Relaxed structures from a DFT study of a Ge dangling bond (backed by two Si and one Ge) near the interface of SiO2 on relaxed Si0.5Ge0.5(001)

They can include metastable forms and reference structures, such as a clean host or a free molecule. Learned potentials proposed many of the starting structures, and made any amorphous part.

A reaction's end (Ge47H4O72Si89, charge +1, net moment 1 μB), relaxed in r2SCAN:
212
Lattice="11.1006 0 0 0 11.1006 0 0.0499 0.6202 30.3851" pbc="T T T"
O 10.396 5.564 0.116
O 10.914 0.412 0.392
Ge 1.73 7.247 0.423
O 5.41 9.223 0.393
O 3.545 10.983 0.427
Ge 6.634 1.24 0.488
Si 4.7 4.785 0.7
Si 6.616 6.306 0.722
Si 10.209 10.104 0.695
Si 0.981 1.512 0.818
Si 9.507 4.452 0.901
Si 5.85 8.319 1.695
H 9.01 10.332 1.681
Si 2.73 0.34 1.811
Si 2.872 5.727 1.888
Ge 5.636 2.963 1.951
Ge 0.238 8.464 1.957
Ge 10.985 3.077 2.109
Si 8.009 0.361 2.226
Si 8.185 5.659 2.317
Ge 4.234 7.202 3.227
Ge 4.115 1.605 3.305
Si 1.453 4.412 3.328
Si 1.567 9.92 3.307
Ge 9.712 7.188 3.352
Si 6.89 9.752 3.362
Ge 9.631 1.622 3.492
Si 6.938 4.198 3.578
Ge 0.041 0.123 4.705
Ge 5.488 0.115 4.702
Si 2.777 3.019 4.723
Ge 0.028 5.747 4.736
Si 2.869 8.548 4.714
Ge 5.504 5.706 4.753
Si 8.365 8.556 4.772
Si 8.324 2.948 4.954
Ge 1.43 1.578 6.105
Ge 6.993 7.099 6.119
Ge 1.461 7.151 6.108
Si 9.725 9.9 6.148
Ge 6.93 1.483 6.181
Si 4.111 4.354 6.155
Si 9.738 4.373 6.18
Si 4.143 9.89 6.16
Si 2.776 0.158 7.518
Ge 0.039 2.985 7.532
Ge 5.541 2.974 7.526
Si 2.764 5.713 7.526
Si 8.343 5.709 7.536
Ge 0.038 8.54 7.529
Ge 5.586 8.538 7.514
Si 8.347 11.225 7.542
Ge 4.132 1.562 8.923
Ge 9.709 1.558 8.907
Si 1.43 4.347 8.924
Si 6.983 4.33 8.909
Ge 4.152 7.118 8.891
Ge 9.7 7.12 8.917
Si 1.436 9.903 8.929
Si 6.986 9.884 8.923
Si 2.791 2.992 10.3
Si 8.356 2.97 10.286
Ge 5.556 5.697 10.283
Ge 11.098 5.679 10.303
Si 2.801 8.522 10.295
Si 8.324 8.527 10.295
Ge 0.025 11.259 10.321
Ge 5.58 11.26 10.305
Ge 1.448 1.601 11.713
Ge 7.004 1.588 11.705
Si 4.149 4.345 11.681
Si 9.695 4.311 11.698
Ge 1.436 7.08 11.676
Ge 6.961 7.113 11.685
Si 4.17 9.883 11.673
Si 9.682 9.881 11.66
Si 8.311 5.674 13.04
Ge 11.069 8.484 13.003
Si 2.843 11.268 13.041
Ge 0.028 3.008 13.129
Ge 5.599 3.052 13.073
Si 2.771 5.65 13.092
Ge 5.536 8.511 13.094
Si 8.365 11.247 13.072
Si 1.39 9.887 14.279
Ge 4.254 1.583 14.436
Ge 9.707 7.002 14.421
Si 7.022 9.849 14.426
Ge 9.701 1.58 14.487
Si 6.938 4.453 14.524
Ge 4.073 7.09 14.478
Si 1.452 4.323 14.58
Si 2.623 8.523 15.733
Si 8.319 3.04 15.816
Si 8.38 8.461 15.773
Ge 0.076 11.215 15.781
Ge 5.706 11.242 15.822
Si 2.822 2.867 15.908
Ge 0.049 5.742 15.976
Ge 5.511 5.839 15.973
Ge 3.744 10.253 16.875
Si 2.003 0.845 16.981
Si 10.186 9.402 16.957
Si 0.834 7.757 17.097
Si 7.128 1.562 17.159
Ge 9.816 4.161 17.341
Si 4.22 4.261 17.26
Si 6.95 7.318 17.276
H 10.805 3.087 17.812
O 8.363 0.911 18.057
O 7.634 6.2 18.232
O 6.372 8.462 18.316
H 3.931 9.868 18.335
Si 5.492 2.63 18.424
O 3.272 5.074 18.376
O 9.782 9.823 18.502
O 1.818 0.738 18.641
O 1.057 7.661 18.744
O 4.319 1.552 18.828
Si 8.8 5.467 19.075
Si 8.9 10.992 19.192
O 0.868 5.194 19.531
Si 2.878 1.547 19.565
O 2.212 3 19.623
Si 2.35 4.58 19.62
O 9.831 6.615 19.604
O 6.176 3.1 19.817
Si 0.331 6.694 19.822
Si 6.541 9.094 19.801
O 7.574 10.331 19.852
O 9.843 0.665 20.277
O 5.094 9.613 20.344
O 8.106 4.779 20.376
Si 6.67 4.208 20.867
O 5.543 5.367 20.914
O 7.059 7.967 20.866
O 3.142 1.018 21.052
O 2.956 4.99 21.051
O 3.874 7.408 21.097
O 0.678 7.147 21.329
Si 4.172 5.892 21.573
Si 4.301 8.893 21.57
Si 10.392 11.382 21.758
O 3.001 9.715 22.035
O 9.895 9.86 21.966
O 0.888 11.393 22.041
Si 2.488 11.244 22.23
O 6.827 3.472 22.286
Si 6.823 7.946 22.472
O 9.705 1.248 22.844
O 5.402 8.695 22.769
Si 0.534 6.898 22.914
O 6.829 6.435 23.029
O 4.183 5.784 23.189
O 11.014 5.45 23.268
O 7.99 8.678 23.272
Si 9.527 9.095 23.328
O 10.598 7.937 23.56
O 3.029 0.637 23.674
O 1.952 7.067 23.657
Si 6.496 3.046 23.802
O 5.084 2.281 23.919
O 9.688 3.475 24.124
Si 9.203 1.964 24.193
O 7.594 1.966 24.29
Si 3.192 6.317 24.355
Si 10.068 4.974 24.488
Si 7.141 5.909 24.532
O 9.599 10.043 24.6
Si 3.988 1.411 24.721
O 6.537 4.41 24.698
O 8.744 5.874 24.69
O 2.721 5.05 25.227
O 3.936 7.376 25.319
O 3.066 2.457 25.532
O 9.789 1.292 25.552
O 6.521 6.961 25.608
Si 10.148 10.848 25.838
O 4.678 11.516 25.818
O 10.864 5.02 25.89
O 0.651 10.66 26.006
Si 3.131 3.888 26.255
Si 5.186 7.557 26.327
O 5.262 9.119 26.767
O 4.572 4.167 26.932
Si 4.498 10.516 27.086
O 9.459 10.245 27.186
O 2.909 10.262 27.297
Si 1.446 10.896 27.396
O 2.122 3.858 27.495
Si 10.584 4.972 27.467
O 1.392 1.36 27.732
O 4.97 6.676 27.675
O 9.085 5.49 27.815
O 10.781 3.46 28.06
Si 5.133 5.12 28.102
O 0.548 5.979 28.18
Si 1.171 2.847 28.283
O 6.671 4.652 28.285
Si 10.159 9.654 28.506
O 5.011 11.152 28.513
O 0.616 10.135 28.573
O 10.205 8.062 28.674
Si 7.956 5.344 28.958
Si 0.145 7.003 29.36
O 4.381 4.957 29.535
O 7.449 6.758 29.628
O 1.567 2.849 29.846
O 9.388 10.278 29.796
O 8.568 4.395 30.149
Si 5.051 11.278 30.141
H 2.791 8.891 30.297

A reaction's end (Ge47H4O72Si89, charge +1, net moment 1 μB), relaxed in r2SCAN:
212
Lattice="11.1006 0 0 0 11.1006 0 0.0499 0.6202 30.3851" pbc="T T T"
O 10.389 5.564 0.11
O 10.901 0.407 0.372
Ge 6.543 1.229 0.425
Ge 1.659 7.325 0.449
O 5.376 9.209 0.392
O 3.485 10.936 0.418
Si 4.684 4.79 0.692
Si 6.61 6.294 0.716
Si 0.966 1.479 0.794
Si 9.933 10.262 0.794
Si 9.497 4.465 0.902
Si 5.836 8.298 1.679
Si 2.703 0.315 1.81
Si 8.032 11.118 1.847
Ge 5.618 2.954 1.935
Si 2.856 5.775 1.861
Ge 0.105 8.566 1.927
Ge 11.052 3.124 2.066
Si 8.183 5.667 2.323
H 8.606 1.212 2.701
Ge 4.242 7.191 3.224
Ge 4.119 1.579 3.283
Si 1.501 4.439 3.323
Si 6.923 9.711 3.321
Si 1.553 9.882 3.289
Ge 9.732 7.182 3.351
Si 6.946 4.179 3.556
Ge 9.892 1.816 3.703
Ge 5.526 0.096 4.653
Si 2.801 3.007 4.708
Ge 0.046 5.746 4.73
Ge 5.516 5.689 4.744
Si 2.877 8.538 4.704
Ge 0.098 11.171 4.749
Si 8.373 8.529 4.765
Si 8.319 2.992 5.008
Ge 1.456 1.594 6.123
Ge 1.475 7.146 6.108
Ge 6.993 7.094 6.118
Si 4.165 9.893 6.132
Ge 6.94 1.458 6.17
Si 4.123 4.344 6.151
Si 9.76 4.407 6.21
Si 9.714 9.883 6.154
Si 2.805 0.154 7.514
Ge 0.046 2.988 7.545
Ge 5.556 2.965 7.517
Si 2.774 5.705 7.525
Ge 0.048 8.534 7.529
Ge 5.586 8.535 7.506
Si 8.354 11.219 7.548
Si 8.349 5.727 7.554
Ge 4.149 1.561 8.925
Ge 9.717 1.553 8.911
Si 1.442 4.347 8.93
Si 6.995 4.324 8.907
Ge 4.16 7.114 8.889
Ge 9.712 7.128 8.931
Si 1.451 9.901 8.921
Si 6.988 9.876 8.922
Si 2.803 2.989 10.302
Si 8.364 2.966 10.288
Ge 5.566 5.692 10.279
Ge 11.107 5.678 10.308
Si 2.809 8.518 10.293
Si 8.331 8.529 10.302
Ge 0.039 11.255 10.319
Ge 5.59 11.255 10.308
Ge 1.457 1.599 11.713
Ge 7.013 1.586 11.707
Si 4.159 4.344 11.682
Si 9.702 4.308 11.699
Ge 1.444 7.081 11.678
Ge 6.969 7.109 11.685
Si 4.177 9.88 11.672
Si 9.692 9.883 11.662
Si 8.318 5.671 13.043
Ge 11.076 8.481 13.005
Si 2.85 11.264 13.042
Ge 0.036 3.005 13.129
Ge 5.607 3.05 13.074
Si 2.778 5.648 13.092
Ge 5.543 8.508 13.094
Si 8.374 11.246 13.073
Si 1.396 9.884 14.28
Ge 4.261 1.581 14.435
Ge 9.713 7 14.422
Si 7.03 9.845 14.424
Ge 9.708 1.579 14.489
Si 6.943 4.45 14.526
Ge 4.078 7.089 14.478
Si 1.458 4.322 14.579
Si 2.628 8.52 15.735
Si 8.326 3.038 15.819
Si 8.386 8.458 15.774
Ge 0.08 11.213 15.781
Ge 5.713 11.239 15.819
Si 2.827 2.865 15.905
Ge 0.055 5.739 15.979
Ge 5.513 5.836 15.972
Ge 3.75 10.252 16.873
Si 2.008 0.843 16.978
Si 10.189 9.402 16.959
Si 0.838 7.756 17.1
Si 7.13 1.56 17.158
Ge 9.822 4.157 17.345
Si 4.218 4.261 17.261
Si 6.953 7.313 17.273
H 10.816 3.084 17.812
O 8.361 0.908 18.059
O 7.634 6.191 18.226
O 6.374 8.456 18.311
H 3.943 9.872 18.334
Si 5.493 2.63 18.42
O 3.264 5.07 18.373
O 9.786 9.825 18.503
O 1.82 0.733 18.636
O 1.059 7.66 18.747
O 4.316 1.556 18.825
Si 8.8 5.465 19.076
Si 8.899 10.989 19.195
O 0.863 5.196 19.536
Si 2.876 1.545 19.563
O 2.202 2.996 19.619
Si 2.342 4.576 19.619
O 9.828 6.619 19.596
O 6.185 3.097 19.809
Si 0.326 6.697 19.826
Si 6.542 9.084 19.799
O 7.574 10.322 19.849
O 9.836 0.663 20.283
O 5.094 9.602 20.34
O 8.106 4.78 20.378
Si 6.67 4.206 20.864
O 5.537 5.36 20.902
O 7.06 7.954 20.858
O 3.143 1.013 21.048
O 2.953 4.981 21.05
O 3.869 7.399 21.091
O 0.66 7.156 21.332
Si 4.169 5.884 21.568
Si 4.301 8.882 21.566
Si 10.39 11.383 21.764
O 3.006 9.709 22.032
O 9.875 9.871 21.986
O 0.889 11.376 22.026
Si 2.487 11.236 22.224
O 6.818 3.466 22.28
Si 6.823 7.925 22.465
O 5.403 8.677 22.763
O 9.729 1.265 22.852
Si 0.525 6.909 22.919
O 6.827 6.412 23.019
O 4.183 5.774 23.184
O 10.993 5.466 23.27
O 7.991 8.645 23.27
Si 9.516 9.099 23.347
O 1.953 7.057 23.644
O 10.614 7.965 23.579
O 3.02 0.634 23.667
Si 6.493 3.035 23.797
O 5.082 2.269 23.915
O 9.682 3.483 24.142
Si 9.206 1.967 24.2
O 7.595 1.957 24.275
Si 3.187 6.304 24.348
Si 10.062 4.983 24.498
Si 7.135 5.898 24.528
O 9.542 10.047 24.621
Si 3.983 1.403 24.716
O 6.538 4.397 24.695
O 8.736 5.879 24.7
O 2.714 5.035 25.216
O 3.924 7.361 25.317
O 3.065 2.45 25.528
O 9.777 1.294 25.562
O 6.507 6.951 25.595
O 4.666 11.501 25.808
O 10.867 5.038 25.895
Si 10.117 10.846 25.855
O 0.62 10.645 25.998
Si 3.13 3.881 26.25
Si 5.176 7.544 26.321
O 5.245 9.106 26.754
O 4.572 4.162 26.923
Si 4.467 10.495 27.068
O 9.44 10.262 27.213
O 2.878 10.24 27.262
Si 1.421 10.887 27.384
O 2.124 3.858 27.493
Si 10.591 4.985 27.474
O 1.387 1.36 27.698
O 4.971 6.667 27.673
O 9.086 5.488 27.82
O 10.788 3.472 28.064
Si 5.133 5.11 28.097
O 0.544 6.005 28.185
Si 1.172 2.838 28.272
O 6.671 4.642 28.283
Si 10.139 9.684 28.546
O 4.962 11.12 28.502
O 0.601 10.15 28.577
O 10.181 8.085 28.692
Si 7.955 5.333 28.957
Si 0.128 7.03 29.364
O 4.379 4.947 29.529
O 7.444 6.746 29.628
O 1.573 2.825 29.836
O 9.331 10.292 29.806
Si 4.994 11.255 30.126
O 8.565 4.39 30.157
H 2.738 8.948 30.318

A reaction's end (Ge47H4O72Si89, charge +1, net moment 1 μB), relaxed in r2SCAN:
212
Lattice="11.1006 0 0 0 11.1006 0 0.0499 0.6202 30.3851" pbc="T T T"
O 10.457 5.538 0.125
O 10.964 0.37 0.336
O 5.371 9.187 0.409
O 3.536 10.966 0.447
Ge 6.645 1.157 0.515
Ge 1.687 7.329 0.464
Si 4.697 4.782 0.693
Si 6.625 6.3 0.729
Si 0.968 1.486 0.797
Si 9.932 10.283 0.802
Si 9.53 4.45 0.89
Si 5.857 8.306 1.705
Si 2.719 0.329 1.822
Ge 5.633 2.932 1.912
Si 2.851 5.746 1.87
Ge 0.111 8.568 1.92
Si 8.234 0.172 2.048
Ge 10.973 3.043 2.114
Si 8.205 5.653 2.317
Ge 4.232 7.188 3.218
Ge 4.133 1.597 3.287
Si 1.46 4.388 3.299
Ge 9.736 7.181 3.341
Si 6.986 9.744 3.294
Si 1.532 9.902 3.289
Ge 9.597 1.578 3.456
Si 6.94 4.172 3.536
Ge 5.538 11.184 4.646
Ge 0.043 0.128 4.699
Si 2.791 2.999 4.709
Ge 0.038 5.723 4.721
Ge 5.512 5.69 4.733
Si 2.861 8.537 4.697
Si 8.372 8.527 4.768
Si 8.323 2.927 4.93
Ge 1.438 1.568 6.091
Si 4.122 4.34 6.134
Ge 1.469 7.131 6.088
Ge 6.997 7.08 6.102
Si 4.166 9.883 6.111
Si 9.733 9.887 6.127
Ge 6.936 1.46 6.153
Si 9.739 4.352 6.151
Ge 0.044 2.971 7.523
Ge 5.547 2.955 7.515
Si 2.775 5.701 7.522
Si 8.349 5.691 7.527
Ge 0.044 8.525 7.52
Ge 5.587 8.523 7.499
Si 2.797 11.244 7.498
Si 8.354 11.209 7.535
Ge 4.14 1.547 8.91
Ge 9.715 1.546 8.893
Si 1.435 4.334 8.909
Si 6.99 4.311 8.893
Ge 4.159 7.108 8.88
Ge 9.706 7.106 8.902
Si 1.452 9.887 8.906
Si 6.989 9.868 8.906
Si 2.797 2.979 10.298
Si 8.362 2.956 10.287
Ge 5.565 5.684 10.28
Ge 11.106 5.67 10.302
Si 2.808 8.51 10.296
Si 8.328 8.512 10.292
Ge 0.038 11.246 10.312
Ge 5.587 11.246 10.304
Si 9.69 9.871 11.648
Ge 1.454 1.588 11.707
Ge 7.011 1.575 11.7
Si 4.154 4.334 11.675
Si 9.701 4.301 11.692
Ge 1.443 7.069 11.671
Ge 6.968 7.101 11.681
Si 4.178 9.872 11.669
Si 8.319 5.665 13.045
Ge 11.075 8.474 13.006
Si 2.851 11.258 13.045
Ge 0.034 2.997 13.131
Ge 5.605 3.041 13.076
Si 2.777 5.64 13.096
Ge 5.543 8.501 13.099
Si 8.375 11.235 13.073
Si 1.397 9.877 14.279
Ge 4.26 1.574 14.438
Ge 9.712 6.996 14.425
Si 7.031 9.839 14.427
Ge 9.708 1.569 14.489
Si 6.943 4.444 14.525
Ge 4.077 7.082 14.479
Si 1.456 4.314 14.581
Si 2.628 8.515 15.738
Si 8.327 3.033 15.82
Si 8.387 8.454 15.782
Ge 0.085 11.206 15.786
Ge 5.715 11.235 15.828
Si 2.829 2.859 15.911
Ge 0.053 5.734 15.983
Ge 5.516 5.832 15.976
Ge 3.751 10.246 16.88
Si 2.012 0.838 16.989
Si 10.19 9.399 16.969
Si 0.838 7.753 17.104
Si 7.136 1.558 17.168
Si 4.221 4.258 17.262
Si 6.952 7.312 17.283
Ge 9.82 4.153 17.351
H 10.813 3.079 17.816
O 8.372 0.913 18.066
O 7.632 6.187 18.231
O 6.377 8.458 18.319
H 3.943 9.861 18.338
Si 5.495 2.628 18.43
O 3.269 5.076 18.368
O 9.79 9.829 18.51
O 1.827 0.731 18.646
O 1.062 7.658 18.749
O 4.324 1.549 18.832
Si 8.799 5.463 19.082
Si 8.906 10.994 19.206
O 0.866 5.192 19.527
Si 2.883 1.547 19.573
O 2.216 3 19.611
Si 2.349 4.581 19.616
O 9.831 6.615 19.594
O 6.181 3.106 19.817
Si 0.33 6.691 19.826
Si 6.543 9.092 19.806
O 7.575 10.33 19.851
O 9.841 0.668 20.294
O 5.094 9.612 20.341
O 8.107 4.78 20.385
Si 6.668 4.213 20.875
O 5.542 5.373 20.908
O 7.062 7.967 20.869
O 2.958 4.992 21.044
O 3.145 1.028 21.062
O 3.87 7.412 21.092
O 0.667 7.143 21.331
Si 4.171 5.897 21.571
Si 4.299 8.896 21.57
Si 10.393 11.391 21.78
O 3.002 9.723 22.032
O 9.895 9.872 21.99
O 0.893 11.401 22.044
Si 2.491 11.251 22.241
O 6.812 3.475 22.29
Si 6.824 7.948 22.477
O 5.4 8.696 22.767
O 9.715 1.262 22.865
Si 0.522 6.894 22.919
O 6.831 6.435 23.03
O 4.181 5.787 23.185
O 10.996 5.448 23.267
O 7.986 8.685 23.276
Si 9.523 9.101 23.35
O 1.946 7.059 23.648
O 10.592 7.938 23.565
O 3.033 0.638 23.683
Si 6.489 3.051 23.812
O 5.077 2.288 23.932
Si 9.2 1.966 24.219
O 9.687 3.479 24.165
O 7.589 1.971 24.29
Si 3.19 6.321 24.353
Si 10.065 4.983 24.505
Si 7.137 5.917 24.54
O 9.59 10.036 24.628
Si 3.983 1.417 24.739
O 6.534 4.417 24.701
O 8.739 5.882 24.701
O 2.729 5.056 25.23
O 3.93 7.394 25.302
O 3.054 2.465 25.537
O 9.765 1.284 25.576
O 6.509 6.975 25.603
O 4.672 11.53 25.839
O 10.878 5.056 25.895
Si 10.134 10.843 25.872
O 0.639 10.672 26.024
Si 3.134 3.894 26.262
Si 5.172 7.572 26.322
O 5.239 9.129 26.768
O 4.582 4.164 26.928
Si 4.483 10.527 27.108
O 9.451 10.244 27.218
O 2.893 10.293 27.317
Si 1.423 10.916 27.421
O 2.129 3.88 27.505
Si 10.603 5.031 27.475
O 1.362 1.388 27.733
O 4.949 6.683 27.661
O 9.1 5.548 27.811
O 10.792 3.524 28.084
Si 5.14 5.131 28.09
O 0.559 6.059 28.166
Si 1.17 2.874 28.296
O 6.689 4.696 28.256
O 5.008 11.143 28.536
Si 10.135 9.698 28.574
O 0.601 10.154 28.594
O 10.174 8.101 28.76
Si 7.965 5.388 28.944
Si 0.154 7.048 29.381
O 4.396 4.96 29.524
O 7.442 6.788 29.628
H 7.421 2.303 29.672
O 9.314 10.332 29.812
O 1.581 2.866 29.857
O 8.576 4.439 30.132
Si 5.048 11.26 30.168
H 2.771 8.955 30.352

A reaction's end (Ge47H4O72Si89, charge +1, net moment 1 μB), relaxed in r2SCAN:
212
Lattice="11.1006 0 0 0 11.1006 0 0.0499 0.6202 30.3851" pbc="T T T"
O 10.396 5.526 0.096
O 10.99 0.365 0.319
O 5.419 9.19 0.383
Ge 6.712 1.158 0.486
Ge 1.615 7.368 0.455
O 3.577 10.971 0.453
Si 4.573 5.043 0.595
Si 6.646 6.308 0.736
Si 0.995 1.478 0.794
Si 9.948 10.292 0.798
Si 9.52 4.414 0.89
H 4.713 3.692 1.431
Si 5.872 8.317 1.702
Si 2.728 0.307 1.822
Si 2.766 5.83 1.892
Ge 0.085 8.587 1.936
Si 8.27 0.178 2.054
Ge 10.992 3.031 2.101
Ge 5.831 2.669 2.175
Si 8.213 5.631 2.319
Ge 4.241 7.205 3.225
Si 1.457 4.377 3.312
Si 6.999 9.743 3.297
Si 1.538 9.893 3.307
Ge 4.097 1.494 3.391
Ge 9.738 7.172 3.358
Ge 9.624 1.581 3.475
Si 6.976 4.215 3.629
Ge 0.054 0.123 4.711
Si 2.789 2.999 4.734
Ge 0.043 5.713 4.732
Si 2.865 8.535 4.712
Ge 5.565 11.128 4.705
Ge 5.491 5.697 4.763
Si 8.382 8.52 4.773
Si 8.357 2.908 4.964
Ge 1.436 1.562 6.118
Ge 1.471 7.125 6.106
Ge 6.999 7.085 6.123
Si 9.74 9.88 6.142
Ge 6.947 1.454 6.186
Si 4.119 4.331 6.166
Si 9.754 4.351 6.186
Si 4.164 9.854 6.159
Ge 5.555 2.947 7.528
Ge 0.051 2.966 7.546
Si 2.77 5.694 7.533
Si 8.354 5.689 7.535
Ge 0.049 8.52 7.526
Ge 5.591 8.507 7.528
Si 2.8 11.241 7.512
Si 8.365 11.199 7.547
Ge 4.144 1.542 8.927
Ge 9.721 1.535 8.914
Si 1.439 4.331 8.933
Si 6.997 4.308 8.909
Ge 4.16 7.091 8.903
Ge 9.71 7.103 8.916
Si 1.454 9.883 8.921
Si 6.996 9.864 8.925
Si 2.803 2.974 10.304
Si 8.368 2.95 10.289
Ge 5.57 5.673 10.287
Ge 11.106 5.665 10.307
Si 2.812 8.504 10.298
Si 8.335 8.509 10.297
Ge 0.044 11.237 10.321
Ge 5.593 11.242 10.308
Ge 1.459 1.584 11.716
Ge 7.015 1.573 11.708
Si 4.16 4.326 11.686
Si 9.704 4.295 11.699
Ge 1.444 7.066 11.678
Ge 6.972 7.096 11.686
Si 4.181 9.867 11.675
Si 9.694 9.864 11.66
Si 8.322 5.66 13.043
Ge 11.08 8.47 13.007
Si 2.856 11.253 13.044
Ge 0.039 2.993 13.13
Ge 5.611 3.036 13.078
Si 2.781 5.635 13.092
Ge 5.548 8.497 13.095
Si 8.378 11.232 13.072
Si 1.4 9.874 14.281
Ge 4.266 1.569 14.44
Ge 9.717 6.989 14.424
Si 7.033 9.836 14.427
Ge 9.711 1.567 14.489
Si 6.948 4.441 14.525
Ge 4.082 7.078 14.476
Si 1.462 4.31 14.58
Si 2.633 8.51 15.734
Si 8.33 3.03 15.816
Si 8.392 8.45 15.775
Ge 0.086 11.204 15.783
Ge 5.719 11.231 15.826
Si 2.832 2.856 15.908
Ge 0.061 5.73 15.979
Ge 5.52 5.829 15.971
Ge 3.754 10.242 16.875
Si 2.014 0.834 16.982
Si 10.195 9.394 16.96
Si 0.844 7.748 17.098
Si 7.139 1.557 17.162
Ge 9.825 4.15 17.343
Si 4.226 4.255 17.258
Si 6.957 7.311 17.274
H 10.817 3.079 17.816
O 8.378 0.911 18.057
O 7.635 6.189 18.231
O 6.38 8.459 18.31
H 3.942 9.859 18.335
Si 5.5 2.626 18.424
O 3.275 5.072 18.368
O 9.792 9.82 18.504
O 1.829 0.73 18.641
O 1.066 7.654 18.745
O 4.328 1.546 18.825
Si 8.804 5.46 19.072
Si 8.911 10.99 19.193
O 0.871 5.189 19.53
Si 2.888 1.544 19.563
O 2.22 2.997 19.615
Si 2.354 4.578 19.614
O 9.834 6.611 19.593
O 6.177 3.102 19.819
Si 0.333 6.688 19.821
Si 6.548 9.094 19.794
O 7.58 10.332 19.845
O 9.85 0.662 20.281
O 5.102 9.612 20.338
O 8.112 4.775 20.376
Si 6.672 4.213 20.865
O 5.548 5.375 20.904
O 7.072 7.969 20.857
O 2.962 4.99 21.044
O 3.153 1.023 21.053
O 3.873 7.411 21.088
O 0.668 7.142 21.329
Si 4.176 5.896 21.564
Si 4.307 8.894 21.564
Si 10.4 11.385 21.764
O 3.013 9.722 22.035
O 9.906 9.865 21.982
O 0.898 11.4 22.041
Si 2.497 11.25 22.231
O 6.821 3.482 22.286
Si 6.835 7.947 22.462
O 9.711 1.252 22.848
O 5.409 8.686 22.761
Si 0.534 6.903 22.916
O 6.855 6.432 23.011
O 4.188 5.789 23.181
O 11.032 5.451 23.286
O 7.992 8.687 23.27
Si 9.529 9.101 23.343
O 1.96 7.088 23.639
O 10.596 7.936 23.565
O 3.036 0.647 23.674
Si 6.497 3.06 23.805
O 5.081 2.305 23.928
O 9.686 3.481 24.122
Si 9.202 1.968 24.196
O 7.592 1.974 24.285
Si 3.197 6.337 24.341
Si 10.078 4.973 24.498
Si 7.16 5.921 24.52
O 9.595 10.039 24.623
Si 3.98 1.435 24.723
O 6.55 4.426 24.699
O 8.76 5.884 24.696
O 2.713 5.083 25.226
O 3.947 7.4 25.294
O 3.046 2.486 25.515
O 9.779 1.296 25.556
O 6.536 6.994 25.573
O 4.664 11.553 25.833
O 10.867 5.002 25.905
Si 10.142 10.855 25.859
O 0.647 10.678 26.014
Si 3.118 3.912 26.245
Si 5.202 7.592 26.29
O 5.262 9.15 26.74
O 4.568 4.19 26.91
Si 4.488 10.536 27.087
O 9.455 10.27 27.211
O 2.903 10.278 27.309
Si 1.433 10.905 27.412
O 2.126 3.88 27.498
Si 10.594 4.993 27.484
O 5.003 6.708 27.638
O 1.39 1.376 27.738
O 9.081 5.486 27.822
O 10.805 3.498 28.113
Si 5.142 5.153 28.059
O 0.532 6.049 28.163
Si 1.191 2.861 28.302
O 6.66 4.651 28.287
O 5.015 11.15 28.519
Si 10.133 9.703 28.561
O 0.606 10.136 28.579
O 10.144 8.103 28.732
Si 7.954 5.328 28.961
Si 0.107 7.042 29.368
O 4.357 5.047 29.491
O 7.445 6.739 29.638
O 9.326 10.338 29.808
O 1.624 2.856 29.857
Si 5.068 11.256 30.146
O 8.552 4.371 30.151
H 2.723 8.962 30.326
